First-principles data

Q: What does r2SCAN shifted to the HSE06 gap give for ordered Ba0.5Sr0.5Al2O4 in #44?
A: The onset of direct absorption at 1 per μm is 6.80 eV, the calculated onset above band gap is 0.68 eV, the onset of direct absorption at 10 per μm is 7.34 eV, the direct absorption at 589 nm is 0.00 per μm and the efficiency of an ideal solar cell 0.5 μm thick by direct absorption is 0.0 %.

Task: estimate the r2SCAN result for Sr2Ir3Zn9 in #15.
Answer: mean Bader charge (Sr) 1.37 e, mean Bader charge (Ir) -1.36 e and mean Bader charge (Zn) 0.15 e

Q: What does r2SCAN+U give for CrTi3Sn2(PO4)6 in #146?
A: The volume is 13.1 Å³/atom.

Q: What does r2SCAN give for Ti3Zn in #223?
A: The interband ε2 (3 eV) is 10 and the interband ε2 (5 eV) is 9.6.

Q: What does r2SCAN give for Sc2ZrIr in #62?
A: The permittivity at 633 nm (ε1) is -1.3 and the permittivity at 633 nm (ε2) is 19.

Q: What does r2SCAN give for ZrNbNi6 in #187?
A: The mean interband ε2 from 800 to 2500 nm is 31.

Task: estimate the r2SCAN+rVV10 result for C18H16N2O6 in #2.
Answer: nearest neighbours (H–O) 1.00 Å, nearest neighbours (C–H) 1.08 Å, nearest neighbours (C–O) 1.24 Å, nearest neighbours (C–N) 1.33 Å and nearest neighbours (C–C) 1.38 Å

Task: estimate the r2SCAN+U result for K2Fe(PO4)2 in P-3.
Answer: field gradient Vzz (K) -1.83 ×10²¹ V/m², field gradient's asymmetry (K) 0.03, quadrupole coupling size (K) 2.67 MHz, highest NQR line (K) 1.34 MHz, field gradient Vzz (Fe) 1.57 ×10²¹ V/m² and field gradient's asymmetry (Fe) 0.07

Q: What does r2SCAN give for CrGa3 in #136?
A: The electron effective mass is 0.54 m_e.

Q: What does r2SCAN give for CaSiB in #187?
A: The plasma frequency is 4.73 eV, the rms Fermi velocity is 6.64 ×10⁵ m/s, the resistivity times mean free path is 15.1 ×10⁻¹⁶ Ω m², the lowest plasma frequency is 4.16 eV, the highest plasma frequency is 4.99 eV and the resistivity times mean free path along best axis is 13.6 ×10⁻¹⁶ Ω m².

Task: estimate the HSE06 result for MgHf2S4 in C2/m.
Answer: calculated band gap 0.00 eV

Q: What does r2SCAN+U give for Cs2NaMnF6 in C2/m?
A: The gap slope with pressure is 20.5 meV/GPa, the calculated gap slope with log volume is -0.77 eV, the calculated least direct gap slope with log volume is -0.77 eV, the log moment slope with log volume is 0.03 and the hydrostatic bulk modulus is 37.7 GPa.